Calculated properties

Crystal; Space group; Method; Electronic density of states near the Fermi level (within about 0.2 eV) [states/eV per atom]
La2Au4Ag3; Fmmm; PBEsol; 0.531